{"formula": "tetragonal Ti4CuAl", "sg": "P4/mmm, #123", "case": "+0.75% equibiaxial strain in (110)", "xc": "DFT-PBEsol", "computed band gap [eV]": 0.00}
{"formula": "orthorhombic carbon dioxide (CO2)", "sg": "Pnma, #62", "xc": "r2SCAN+rVV10", "computed band gap [eV]": 7.28}
{"formula": "orthorhombic Ga2BPAs2", "sg": "Imm2, #44", "case": "+1% equibiaxial strain in (001)", "xc": "SOGGA11-X", "computed band gap [eV]": 2.77}
{"formula": "monoclinic Mg2CdSn3O6", "sg": "Cm, #8", "case": "shear strain of +2.25% between the [100] and [010] directions", "xc": "MGGAC", "computed band gap [eV]": 2.32}
{"formula": "Cd2Zn3Se5", "sg": "I-4m2", "case": "+1.2% biaxial strain in the (001) plane", "xc": "DFT-r2SCAN", "computed band gap [eV]": 1.39}
{"formula": "tetragonal Rh3Ni3Ru2Al8", "sg": "P4/mmm, #123", "case": "-0.5% equibiaxial strain in (001)", "xc": "DFT-r2SCAN", "computed band gap [eV]": 0.00}
{"formula": "SnBiSe3", "sg": "R-3", "case": "+0.8% biaxial strain in the (0001) plane", "xc": "r2SCANh", "computed band gap [eV]": 0.74}
{"formula": "orthorhombic Sr2Cu2O5", "sg": "Pbam, #55", "case": "+2.4% strain along [100], no Poisson relaxation", "xc": "DFT-HSE06", "remark": "doubtful", "computed band gap [eV]": 0.45}